Simulation summary

| Crystal | Case | Theory | Remark | Result |
|---|---|---|---|---|
| gas-phase reaction GaH2(SMe) → GaH2 + SMe | - | PBE0-D3(BJ) | - | Ga-S distance to the leaving ligand in the reactant 2.175 Å; total Wiberg-Mayer bond order to the leaving ligand 1.21; relaxed force constant of the bond that breaks 225 N/m; Bader charge on the leaving ligand in the reactant -0.44 e; electronic dissociation energy to unrelaxed fragments 359 kJ/mol |
| baddeleyite (ZrO$_2$) | N$_{\mathrm{O}}$, charge 0, spin 1/2, on the O site with 3 Zr at a mean 2.09 Å, about C1 symmetry, nucleus: N with 3 Zr at 2.12 to 2.20 Å, part of the defect and with the most spin | PBEsol on HSE06 geometries | this charge is never the stable one | isotropic ¹⁴N hyperfine coupling a 12.3 MHz; axial ¹⁴N hyperfine coupling b (A∥ = a + 2b) 31.8 MHz; quadrupole coupling eQVzz/h of ¹⁴N 6.12 MHz; net spin on the atom (in its Voronoi cell) 0.755 electrons |
| the gas-phase ion-pair formation e⁻ + C2HF5 → C2F5⁺ + H⁻ + e⁻ | parent molecule: pentafluoroethane | r2SCAN-D4//ωB97X-D3(BJ) | not checked against measurements | thermochemical threshold energy at 0 K 12.75 eV |
| Sc(N(CH$_3$)$_2$)* on Al/Sc-terminated Al$_3$Sc(111) | - | rev-vdW-DF2 | - | C-N bond length within the adsorbate 1.46 Å |
| a-LaAlO$_3$ | reaction La-O + NH3 → La-NH2 + H-O of one molecule with one La-O bond, at one 2.79 Å bond picked for a low transition state, with the attacked La bonded to 6 O, and the leaving O to 4 La at angles of 87°, 127° and 130° to the bond, at the transition state | r2SCAN+rVV10 | a learned potential made the glass; other bonds change too; the attacked bond doesn't fully break | imaginary wavenumber with the rest of the glass held still 393 cm-1; distance from the attacked La to the leaving O 2.92 Å; distance from the attacked La to the molecule's N 2.95 Å; distance from the molecule's N to the transferred H 1.33 Å; distance from the leaving O to the transferred H 1.16 Å |
| amorphous In-Ga-Zn oxide (In:Ga:Zn = 2:1:3) | Ga atom (bonded to 5 O; 3.79 Å from the defect) at an O vacancy holding two H (charge 0; as two H on metals; the missing O was bonded to 1 In, 1 Ga and 2 Zn; nearest metals Ga at 1.9 Å, Zn at 2.1 Å, Zn at 2.1 Å, In at 2.4 Å and Zn at 3.3 Å) | HSE06 on r2SCAN geometries | such values missed their lab check; a learned potential made the glass | quadrupole coupling C_Q of ⁷¹Ga 5.8 MHz |
| anatase TiO$_2$ (101) (bulk I41/amd, free-standing slab, 4 cation layers) | 2×1 cell, with 2 NH3 taken up on each face per 39 Å² cell | one-shot HSE06 on r2SCAN+rVV10 orbitals and geometries | not checked against measurements; sensitive to the arrangement of H; one-shot gaps come out too wide in this compound; the k-mesh can miss a band edge | electron affinity (mean of both faces) 1.21 eV; theoretical band gap (counting any surface states) 4.2 eV |
| amorphous In$_2$O$_3$ | O atom (neighbours In at 2.11 Å (which has 6 O), In at 2.11 Å (6 O), In at 2.16 Å (6 O), In at 2.35 Å (6 O)), defect-free, quenched sample 4, 1 eV broadening, energy scale calibrated to ZnO's measured peak | r2SCAN with a full core hole | such values missed their lab check; a learned potential made the glass | onset of the O K-edge absorption (where the cross-section reaches 0.25 Mb) 531.87 eV; centroid of the O K-edge absorption (over 528 to 548 eV) 537.92 eV; peak energy of the O K-edge absorption (1st of 2 peaks) 533.6 eV; peak energy of the O K-edge absorption (2nd of 2 peaks) 538.4 eV |
| Ga3≡N• dangling bond near the SiO$_2$/polar GaN interfaces | 0.8 Å into the GaN from interface 2, the N face, (000-1), of GaN against SiO2, total charge 0, reaction: N• + H2 → N-H + H | RPBE | one path at one site in one model; the reactants have a lower arrangement; no saddle lies above both ends; not checked against measurements | forward barrier 0.00 eV |
| amorphous HfO2 with 6.7 OH per nm² | full inhibitor layer of CF3COOH (bound by CF3COOH + OH* → C2O2F3* + H2O), 1.19 nm² cell, 4.2 molecules per nm² | optB88-vdW//r2SCAN+rVV10 | r2SCAN+rVV10 missed its lab check on layers' densities and losses; one patch of a glass that a learned potential made | mean reaction energy per molecule -0.67 eV; reaction energy of putting back the most weakly held molecule -0.19 eV |
| (Zn, Hf)-codoped w-GaN with Zn on 25% and Hf on 25% of cation sites | stress-free, one quasi-random Ga24Zn12Hf12N48 cell, uniform polarization reversal through the layered hexagonal structure | DFT (PBEsol) | not checked against measurements | switching barrier 178.4 meV per formula unit; energy of the reversed state relative to the start, with the dopants left in place -4.2 meV per formula unit; spontaneous polarization (half the charge switched along c) 115.8 μC/cm² |
| complexation equilibrium [Ga(CH$_3$N$_5$)(OH)(H$_2$O)$_4$]²⁺ + CH$_2$N$_5$⁻ ⇌ [Ga(CH$_3$N$_5$)$_2$(OH)$_2$(H$_2$O)$_2$]⁺ + H$_2$O in water | ligand, in any protonation state: 5-aminotetrazolate | PBE0-D3(BJ)/SMD//B3LYP-D4 with 12 explicit outer waters | the same calculation in ωB97M-V/SMD missed its lab check; the method's mean absolute error on like measurements is 2.2 log units; a structure keeps a stray imaginary mode | log10 of the binding constant at 25 °C 1.7 |
| bare TiO$_2$-terminated tetragonal SrTiO$_3$(001) | etch step CF3I(g) → CF3 (on 1 O and 1 Ti) + I (on 1 Ti) (CF3I breaking its C-I bond), 1.21 nm² cell | RPBE//r2SCAN+rVV10 | not checked against measurements | adsorption energy before reaction (negative if bound) 0.24 eV; reaction energy (from the separated reactants to the product) -1.45 eV |
| vacant O site in amorphous In–Ga–Zn oxide (In:Ga:Zn = 1:3:2) | 168-atom sample no. 3 | HSE06 + transition-state theory with r2SCAN prefactors | a learned potential made the glass; not checked against measurements | log10 of the defect's diffusivity in cm²/s (charge +2, at 100 °C) -18.7; log10 of the defect's diffusivity in cm²/s (charge +2, at 200 °C) -15.1; log10 of the defect's diffusivity in cm²/s (charge +2, at 300 °C) -12.8; log10 of the defect's diffusivity in cm²/s (charge +2, at 400 °C) -11.2 |
| 4H-SiC | C$_{\mathrm{i}}$, 4H polytype, charge -2, on the C site with 4 Si at 1.89 Å, atom: Si with 5 C at 1.84 to 1.97 Å, 2.0 Å from the defect | HSE06 ΔSCF on r2SCAN geometries | such values missed their lab check; the frozen core may make Si's shifts 10 to 20% too large | core-level Si 2p binding-energy shift (relative to the same site in the perfect crystal) -1.13 eV; core-level Si 2p binding-energy shift (relative to the mean over Si's sites in the perfect crystal) -1.11 eV |
| wurtzite GaN | As$_{\mathrm{Ga}}$, net spin 0 μB at charge +2 and 1 μB at charge +1 | DFT (r2SCAN) | one charge is never the lowest (negative U); such barriers missed their lab check, and real ones can be far lower | classical capture barrier from the configuration-coordinate curves (hole capture at charge +1) 0.22 eV |